ZrCu2Al (P63/mmc) | MACE-MPA-0 (machine-learned potential) | isotropic shear modulus μ (Hill approximation): 61.39 GPa | isotropic Young's modulus in the Voigt–Reuss–Hill (VRH) scheme: 158.9 GPa | stiffness matrix element C11: 210.7 GPa | stiffness matrix element C12: 97.28 GPa | stiffness matrix element C13: 79.63 GPa | stiffness matrix element C33: 224.2 GPa